Calculated properties

Calculations on a neutral Mo-on-Hf antisite (site 1 of 2) in Hf3MoC4 (R-3m) (32-atom cell) with r2SCAN+rVV10 yield a near-Fermi-level density of states (DOS, window half-width ≈ 0.4 eV) of 0.247 states/eV per atom. With vdW-DF-cx, we obtain for CoNi3H4 (Pm-3m) a near-Fermi-level density of states (DOS, window half-width ≈ 0.4 eV) of 0.844 states/eV per atom, a spin polarization around the Fermi energy of -22.35 % and a maximum atom-resolved spin moment of 0.485 μB. Calculations on trigonal TaMoN₂ (P3m1, no. 156) with DFT-PBEsol yield a near-Fermi-level density of states (DOS, window half-width ≈ 0.4 eV) of 0.312 states/eV per atom. Calculations on rock-salt NbC (Fm-3m) with DFT-PBEsol yield a near-Fermi-level density of states (DOS, window half-width ≈ 0.4 eV) of 0.362 states/eV per atom. With DFT-PBE, we obtain for Cr replacing vanadium (Cr_V) (site 2 of 2) in monoclinic V₂TaTiC₄ (P2/c, no. 13) (12.5% Cr) a near-Fermi-level density of states (DOS, window half-width ≈ 0.4 eV) of 0.428 states/eV per atom, a spin polarization around the Fermi energy of 1.30 %, a M_tot per cell of 1.404 μB and a maximum atom-resolved spin moment of 1.269 μB. Calculations on neutral O at an interstitial site (Oᵢ) in monoclinic Sn₃Si₄ (Cm, no. 8) (42-atom cell) with revPBE yield a near-Fermi-level density of states (DOS, window half-width ≈ 0.4 eV) of 0.132 states/eV per atom. Calculations on orthorhombic TaW₂ (Fmmm, no. 69) (under -1.2% of biaxial strain in the (001) plane ({110} on the underlying cubic axes)) with DFT-PBE yield a near-Fermi-level density of states (DOS, window half-width ≈ 0.4 eV) of 0.490 states/eV per atom. With DFT (r2SCAN), we obtain for TiAg3 (Pm-3m) a near-Fermi-level density of states (DOS, window half-width ≈ 0.4 eV) of 0.930 states/eV per atom, a spin polarization around the Fermi energy of 48.89 % and a maximum atom-resolved spin moment of 1.552 μB. Calculations on a neutral O interstitial in TiNbGe4 (F222) (36-atom cell) with DFT (r2SCAN) yield a near-Fermi-level density of states (DOS, window half-width ≈ 0.4 eV) of 0.348 states/eV per atom. With DFT-PBEsol, we obtain for Al substituting for In in InAu2Bi (P-6m2) (1 in 8) (remark: doubtful) a near-Fermi-level density of states (DOS, window half-width ≈ 0.4 eV) of 0.351 states/eV per atom. With DFT-PBE, we obtain for Sb replacing Si (Sb_Si) in cubic Co₃NiSi₈ (Pm-3m, no. 221) (1 in 16) a near-Fermi-level density of states (DOS, window half-width ≈ 0.4 eV) of 0.228 states/eV per atom. With DFT-PBE, we obtain for a neutral Ni-on-Mn antisite defect (Ni_Mn) in tetragonal Li₂MnNiO₄ (I-4m2, no. 119) (32-atom cell) a near-Fermi-level density of states (DOS, window half-width ≈ 0.4 eV) of 0.254 states/eV per atom, a spin polarization around the Fermi energy of 15.78 % and a maximum atom-resolved spin moment of 3.247 μB.